First-principles data

At the r2SCAN level, a Ga atom (bonded to 5 O; 3.93 Å from the defect) at an O vacancy holding one H (charge -1; as H on metal; the missing O was bonded to 3 Ga; nearest metals Ga at 1.7 Å, Ga at 1.8 Å, Ga at 2.5 Å, Ga at 3.0 Å and Ga at 3.7 Å) in amorphous Ga2O3 (remark: not checked against measurements; a learned potential made the glass; metals trap two of the electrons, and in HSE06 such forms are almost never as stable as charge +1; without the cell's charged background, about 0.2 eV higher per unit of positive charge; with the core hole its sign may differ) shows a Ga 1s BE shift (initial state only) vs. mean Ga BE of the defect-free film of 0.23 eV and an initial-state chemical shift of the Ga 1s XPS binding energy from the same atom's defect-free value of -0.31 eV.

At the LAK on r²SCAN geometries level, an In atom (bonded to 5 O; 3.91 Å from the defect) at an O vacancy (charge 0; the missing O was bonded to 1 In, 2 Ga and 1 Zn; nearest metals Ga at 1.5 Å, Ga at 1.7 Å, Zn at 2.2 Å, In at 2.4 Å and Ga at 3.5 Å) in amorphous InGaZnO4 (remark: such values missed their lab check, which had only other elements; a learned potential made the glass) shows a ¹¹⁵In quadrupole coupling C_Q (eQV_zz/h) of 92 MHz.

According to HSE06 ΔSCF on r²SCAN+rVV10 geometries, a Zn atom (in C2H5Zn; bonded to C, and to 2 O of the surface) of the adsorbed product of the step O-H* + ZnEt2 → O-ZnEt* + C2H6 on OH-terminated m-HfO2(-111) (terminal OH: 2.3 nm⁻², bridging OH: 2.3 nm⁻²) (coverage 0.76 per nm²) (remark: not checked against measurements; the product may have lower forms) has a core-level Zn 2p3/2 binding-energy shift (relative to Zn bonded to 2 C in gaseous ZnEt2) of -1.52 eV.

According to optB88-vdW//r²SCAN+rVV10, the reaction HfCp(NMe2)3 → C11H22HfN3* + H* (by C-H scission; HfCp(NMe2)3 = (cyclopentadienyl)tris(dimethylamido)hafnium) at a full inhibitor layer of iodoethane (bound by EtI → C2H4* + I* + ½ H2; 2.7 per nm²), less one molecule per cell, on bare W(110) (1.48 nm² cell) (remark: not checked against measurements; an unconfirmed saddle; the inhibitors move aside, over an unknown barrier; the reference layer relaxed to a lower form) has a TS energy relative to separated reactants of -0.43 eV, an activation barrier from the adsorbed state of 0.77 eV and an inhibitor-induced shift in transition-state energy (inhibited minus uninhibited surface, each at its best site) of 2.09 eV.

According to DD-r²SCAN + one-dimensional multiphonon theory with HSE06 coupling, Pt on Si's site next to interstitial Na in diamond cubic Si [Fd-3m] (net spin 0 μB at charge +1 and 1 μB at charge 0) (remark: the spin is unsure; the carrier changes its orbital on the way; from an extrapolated curve; other routes probably dominate; such values missed their lab check badly, and real capture can be far faster) has a direct nonradiative multiphonon electron capture cross section at room temperature, initial charge state +1 of 5e-22 cm².

According to transition-state theory on r²SCAN+rVV10, the reaction AsH3 → AsH2* + H* (with the H going to the surface's O, opening one of the surface's Si-O bonds) on amorphous SiO2 with 4.1 OH/nm² (1.45 nm² cell, gas at 10 Pa) (remark: this method missed its lab check on sticking probabilities; one patch of a glass that a learned potential made; the product can fall back, so it assumes a further step that takes 1 s; the slab has a lower form) has a log10(net TOF / s⁻¹) at 150 °C, without competing reactions of -20.7, a log10(net TOF / s⁻¹) at 250 °C, without competing reactions of -18.5, a log10(net TOF / s⁻¹) at 350 °C, without competing reactions of -17.2 and a log10(net TOF / s⁻¹) at 450 °C, without competing reactions of -16.3.

At the PBEsol level, the band of the Mg-O stretch of OH bonded to three Mg (2 modes per cell) at the reacting site after the step O-H* + MoO2Cl2 → O-MoO2Cl* + HCl on hydroxylated MgO(111), with 13.1 bridging OH per nm² (0.9 nm² cell) (remark: not checked against measurements; the product may have lower forms; less sure, as it couples to atoms that were held; rough, from few k-points) shows an infrared band strength per cell, summed over the two in-plane axes of 71 km/mol.

At the LAK on r²SCAN geometries level, an H atom (neighbours Zn at 1.74 Å (which has 3 O), In at 1.90 Å (4 O); nearest O at 2.90 and 2.92 Å) at an O vacancy holding two H (charge +2; as one H on metal and a hydroxyl; the missing O was bonded to 2 In and 2 Zn; nearest metals Zn at 1.8 Å, In at 2.1 Å, In at 2.4 Å, Zn at 3.0 Å and Ga at 3.4 Å) in In-Ga-Zn oxide (amorphous, 1:1:2 metal atomic ratio) (remark: such values missed their lab check, which had only other elements; a learned potential made the glass) shows a nuclear quadrupole coupling constant C_Q of ²H of 0.047 MHz and an EFG asymmetry parameter η of 0.59.

According to transition-state theory on r²SCAN+rVV10, the reaction [C6H17N2Si]* + RuCpEt(CO)2 → [C6H17N2Si]Ru(C5H5)Et(CO)* + CO (RuCpEt(CO)2 = dicarbonyl(cyclopentadienyl)(ethyl)ruthenium) at a full inhibitor layer of bis(dimethylamino)dimethylsilane (bound by SiMe2(NMe2)2 → SiC6H17N2* + ½ H2; 1.9 per nm²) on clean ruthenium (0001) surface (1.57 nm² cell, gas at 10 Pa) (remark: not checked against measurements; an unconfirmed saddle; with estimated vibrations) has a log10(net TOF / s⁻¹) at 150 °C, without competing reactions of -23.5, a log10(net TOF / s⁻¹) at 250 °C, without competing reactions of -19.5 and a log10(net TOF / s⁻¹) at 350 °C, without competing reactions of -16.9.

According to PBEsol (partly with r²SCAN force constants) + T-matrix and Boltzmann transport, Ir at the Al position in corundum (Al2O3) (neutral, 1e20 defects/cm³) (remark: the same calculation in r2SCAN missed its lab check) has a mean phonon-defect scattering rate at 2 THz (force-constant perturbation only) of 0.40 ns⁻¹, a mean phonon-defect scattering rate at 3 THz (force-constant perturbation only) of 2.1 ns⁻¹, a mean phonon-defect scattering rate at 4 THz (force-constant perturbation only) of 6.9 ns⁻¹, a mean phonon-defect scattering rate at 6 THz (force-constant perturbation only) of 34 ns⁻¹, a mean phonon-defect scattering rate at 8 THz (force-constant perturbation only) of 47 ns⁻¹ and a mean phonon-defect scattering rate at 12 THz (force-constant perturbation only) of 93 ns⁻¹.

At the r2SCAN level, an O atom (bonded to 1 Ga and 3 Zn; 3.92 Å from the defect) at interstitial H (charge +1; as a hydroxyl; nearest metals Ga at 2.4 Å, Zn at 2.4 Å, Ga at 2.6 Å, In at 2.9 Å and Ga at 3.1 Å) in In-Ga-Zn oxide (amorphous, 1:3:6 metal atomic ratio) (remark: not checked against measurements; a learned potential made the glass; without the cell's charged background, about 0.2 eV higher per unit of positive charge; with the core hole its sign may differ) shows an O 1s BE shift (initial state only) vs. mean O BE of the defect-free film of 0.62 eV and an initial-state chemical shift of the O 1s XPS binding energy from the same atom's defect-free value of 0.11 eV.

At the rev-vdW-DF2//r²SCAN+rVV10 level, the reaction Mo* + 5 CO(g) → Mo(CO)5(g) at the added Mo atom (originally bonded to 4 Mo) on Mo(110) with one atom added on the surface (1.75 nm² cell) (remark: not checked against measurements) shows an overall reaction energy per atom removed of -4.15 eV.

At the LAK on r²SCAN geometries level, an In atom (bonded to 4 O and 1 H; to 5 O without the defect; 2.06 Å from the defect) at an O vacancy holding two H (charge 0; as two H on metals; the missing O was bonded to 4 In; nearest metals In at 2.2 Å, In at 2.2 Å, In at 2.2 Å, In at 2.3 Å and In at 3.7 Å) in amorphous In-Ga-Zn oxide (In:Ga:Zn = 4:1:1) (remark: such values missed their lab check, which had only other elements; a learned potential made the glass; includes a lasting rearrangement of the glass) shows a ¹¹⁵In quadrupole coupling C_Q (eQV_zz/h) of 287 MHz.

According to PBE0-D3(BJ)/SMD//B3LYP-D4 with no outer waters, the aqueous equilibrium [TeO(OH)5]⁻ + C2H2O4 ⇌ [TeO(C2O4)(OH)3]⁻ + 2 H2O (ligand, in any protonation state: oxalate) (remark: not checked against measurements, and ωB97M-V/SMD's mean absolute error on binding constants is 8.1 log units) has a log_10 K (25 °C) of 6.6.

At the r²SCAN+rVV10 level, the etch step (*N)2(*NH)SiF + NH3(g) → (*N)2SiF(NH2)···*NH2 (NH3 adding across the Si-N back bond (to *NH)) on β-phase Si3N4 (0001) surface functionalized with NH2 at 6.0 groups/nm² and NH at 6.0 groups/nm² (1.50 nm² cell) shows an energy of the highest occupied state of the initial slab, referenced to vacuum of -4.42 eV, a position of the slab's lowest empty level prior to reaction, with the vacuum level set to zero of -0.56 eV and a change in outward dipole moment per cell from the initial surface to the transition state of 0.17 e Å.

According to ωB97M-V//ωB97X-D3(BJ), the dissociative attachment process e + CFI3 → I + CFI2⁻ in the gas phase (remark: not checked against measurements) has a thermodynamic threshold energy at 0 K of -0.70 eV.

According to RPBE, Ag at the Al position in khatyrkite (Al2Cu) (remark: not checked against measurements) has a relaxation volume of 2.4 Å³, a rate of change of formation energy with (001) in-plane biaxial tensile strain of -52 meV/% and a dE_f/dε (uniaxial stress ∥ [100], tensile ε > 0) of -17 meV/%.